1. ZnPbTe2 (P-4m2): BLYP volume 41.0 Å³/atom
2. rhombohedral Mo2Cr3Fe (R-3m), at 8 GPa: r²SCAN volume 12.3 Å³/atom
3. monoclinic TiZnGa2 (C2/m): SOGGA11 volume 16.1 Å³/atom
4. monoclinic NaHClBr (Cm), -0.75% biaxial strain in the (100) plane: PET-OMAD-S (machine-learned potential) volume 25.7 Å³/atom
5. orthorhombic HfTiCN (Pmn2_1): r²SCAN+D3(BJ) volume 11.4 Å³/atom
6. Hf2TiSe3S3 (P1), at 3 GPa: PET-OMAD-S+D3(BJ) (machine-learned potential) volume 19.2 Å³/atom
7. orthorhombic Mg3MoP4 (Pmn2_1), -1% uniaxial strain along [100]: HSE06 volume 23.5 Å³/atom
8. tetragonal Hf2RuCu (P4/mmm): LDA volume 16.0 Å³/atom